hybrid DFT (HSE06) run on ZrTiPd2Cu2In2 (P-4m2) finished: density of states within about 0.4 eV of the Fermi energy = 0.340 states/eV per atom
TASK run on Mg3N2 (P63/mmc), (10-10) surface, 9.0 Å film finished: theoretical direct band gap = 1.378 eV; vs measured: bulk Mg3N2 (anti-bixbyite, Ia-3): band gap = 2.8 eV
hybrid DFT (HSE06) run on lithium monophosphide (P21/c) finished: theoretical widest gap in the density of states around EF = 1.484 eV, theoretical energy gap between occupied and unoccupied states = 1.484 eV
DFT (r2SCAN) run on hafnium titanium niobium silicide (HfTiNbSi6) (Imm2), (110) facet, 4.6 Å film finished: vacuum work function = 4.00 eV
r2SCAN+SOC run on yttrium platinum germanide (YPt4Ge) (Pmma), (001) facet, 20.5 Å film finished: density of states within about 0.2 eV of the Fermi energy = 0.355 states/eV per atom
DFT (r2SCAN) run on titanium vanadium molybdenum nitride (TiVMo2N4) (P-6m2), (11-20) facet, 4.2 Å film finished: vacuum work function = 3.78 eV
hybrid DFT (HSE06) run on Fe6SiGe2 (10-10) (P-62m), 5.6 Å film finished: net spin moment = 1.78 μB/atom
PBEsol+SOC run on FeSi2 (Cmce), Zn substituting for Si (site 1 of 2), 1 in 16 (remark: doubtful: the moment doesn't fit the electron count, so bands are partly filled on this k-mesh) finished: total spin moment ms of the cell = 1.158 Bohr magnetons, largest single-site spin moment (m_max) = 0.666 Bohr magnetons, maximum magnitude of the site-projected orbital moment = 0.037 Bohr magnetons